Task: estimate the HSE06 result for MoNi2 [Fd-3m] (remark: doubtful: a missing or small moment may come from starting with too little spin, or none).
Answer: energy of formation 0.20 eV/atom